crystal & symmetry & functional & result \\
\hline
rhombohedral Ba2 Bi1 La1 O6 & R3̄ & r2SCAN shifted to the HSE06 gap & ordinary index no at 589 nm (E ⊥ c) 2.10; n (E ∥ c, λ = 589 nm) 2.07 \\
triclinic Br6 Fe1 Pb1 Tl2 & P1̄ & r2SCAN+U+rVV10 shifted to the HSE06 gap & n (λ = 589 nm, E at 28° to b) 2.22; refractive index at 589 nm at 9° to the c axis 2.24; n (λ = 589 nm, E at 51° to a) 2.28 \\
trigonal Ca1 O9 Ra3 U2 & P3̄m1 & r2SCAN+U shifted to the HSE06 gap & ordinary index no at 589 nm (E ⊥ c) 2.03; n (E ∥ c, λ = 589 nm) 2.04 \\
orthorhombic Al1 Li1 P2 Rb2 & Ibam & r2SCAN+rVV10 shifted to the HSE06 gap & refractive index along the a axis at 589 nm 2.62; refractive index nb at 589 nm 2.59; n (E ∥ c, λ = 589 nm) 2.70 \\